Calculated properties

| compound | case | method | remark | thermochemical threshold at 0 K [eV] |
|---|---|---|---|---|
| gas-phase dissociative ionization e⁻ + ZnCl(hfac) → Zn(hfac) + Cl⁺ + 2 e⁻ | hfac: hexafluoroacetylacetonato | B2GP-PLYP-D3(BJ)//ωB97X-D3(BJ) | not checked against measurements | 17.26 |